DFT results

When rock-salt LaAs (under 3 GPa pressure) is calculated with WC (remark: doubtful), the density of states within about 0.2 eV of the Fermi level is 0.126 states/eV per atom.

When Zn2SSe (P4/mmm) is calculated with PW91, the density of states within about 0.2 eV of the Fermi level is 0.167 states/eV per atom, the shear modulus (Hill average) is 43.35 GPa, the Young's modulus (Hill average) is 109.6 GPa, the elastic constant C11 is 131.4 GPa, the elastic constant C12 is 53.14 GPa and the elastic constant C13 is 47.18 GPa.

When Ca₂ZnGe₃H₂ (Pm, no. 6) ((100) plane strained biaxially by +1.6%) is calculated with r²SCAN, the density of states within about 0.2 eV of the Fermi level is 0.017 states/eV per atom.

When CPb₉ (I4̄, no. 82) is calculated with r²SCAN, the density of states within about 0.2 eV of the Fermi level is 0.548 states/eV per atom.

We ran TPSS on RuFe₃Pb₄ (R3, no. 146) and found that its density of states within about 0.2 eV of the Fermi level is 0.554 states/eV per atom, its spin polarisation near the Fermi level is -28.52 % and its largest spin moment on one atom is 2.496 μB.

When LaCu₄Ni (Cmmm, no. 65) (-3% biaxial strain in (001), no Poisson relaxation) is calculated with PBEsol, the density of states within about 0.2 eV of the Fermi level is 0.519 states/eV per atom, the energy relative to the unstrained cell is 25.91 meV/atom and the mean in-plane stress, positive in tension is -9.741 GPa.

When Pd₂LiBi (Fm3̄m, no. 225) is calculated with SCAN, the density of states within about 0.2 eV of the Fermi level is 0.412 states/eV per atom and the mean Fermi velocity is 7.491 10⁵ m/s.

When RbBiRu₂O₆ (P4/mmm, no. 123) is calculated with r²SCAN, the density of states within about 0.2 eV of the Fermi level is 0.438 states/eV per atom.

When Sn₂Si₂Ge₃C (Cm, no. 8) is calculated with PBE, the density of states within about 0.2 eV of the Fermi level is 0.184 states/eV per atom.

We ran PBEsol on MgCNi3 (Pm-3m) and found that its density of states within about 0.2 eV of the Fermi level is 0.860 states/eV per atom.

When NbW₂Mo₃ (Cmm2, no. 35) ((010) plane strained biaxially by -1.5%) is calculated with r²SCAN, the density of states within about 0.2 eV of the Fermi level is 0.455 states/eV per atom, the energy relative to the unstrained cell is 11.55 meV/atom and the mean in-plane stress, positive in tension is -7.708 GPa.

We ran r²SCAN on Ta₃Co₃Ge₂Si (P6̄, no. 174) and found that its density of states within about 0.2 eV of the Fermi level is 0.640 states/eV per atom.